crystal & symmetry & system & method & calculated bandgap energy [eV] \\
\hline
MgAl10O16 & R3m & +1.6% uniaxial strain along [1-100] & PBE0 & 7.26 \\
orthorhombic Mo$_{3}$S$_{8}$Zr & Imm2 & -2% biaxial strain parallel to (010) & r2SCAN+D3(BJ) & 0.00 \\